First-principles data

1. TiSiC2 (P63mc), (10-10) surface, 14.0 Å film: DFT (PBE) ionization energy 4.89 eV
2. BN (Fmm2), sheet, 1 layer: optB88-vdW electron affinity 1.39 eV; vs experiment: BN (cubic, F-43m): electron affinity -0.3 eV
3. fcc Mg, (311)-oriented surface, 6.8 Å thick: r2SCAN meta-GGA work function 3.56 eV; vs experiment: Mg (phase not stated): work function 3.66 eV (polycrystal or average over low-index faces)
4. BiSbSe2Te (R3m, no. 160), ultrathin sheet, number of layers: 2: SevenNet-0+D3(BJ) (machine-learned potential) cleavage energy 0.47 J/m²
5. Al3ZrHf4 (P-6m2, no. 187): SevenNet-0 (machine-learned potential) bulk modulus 110 GPa
6. CoFe7 (I4/mmm, no. 139), neutral Fe vacancy (site 1 of 3), biaxially strained by -2.4% in the (001) plane, supercell of 32 atoms, cobalt-rich: DFT (PBEsol) formation energy 2.15 eV
7. H4PF (P63mc), neutral H vacancy (next to 1 F), 36-atom cell: PBE+D3 calculated widest gap near the Fermi level 3.457 eV, calculated gap between filled and empty levels 1.152 eV
8. HgZnSeTe (P3m1): DFT (PBEsol) bulk modulus 48 GPa
9. InSbSeTe2 (R3m), sheet, 1 layer: PBE+D3(BJ) (remark: doubtful: the gap is so narrow that the bands may be inverted) hole mass (harmonic mean over directions) 0.335 m_e
10. PtSSe, N at the S position in a sheet, 1 in every 12 substituted: GFN1-xTB (tight binding) calculated widest gap near the Fermi level 0.965 eV, calculated gap between filled and empty levels 0.000 eV
11. β-AuSe (C2/m, no. 12), (010)-oriented surface, 7.5 Å thick: r2SCAN meta-GGA electron affinity 5.04 eV
12. Pt2ThSi2 (P4/nmm, no. 129), neutral Si interstitial, 30 atoms/cell: r2SCAN meta-GGA density of states within about 0.4 eV of the Fermi level 0.322 states/eV per atom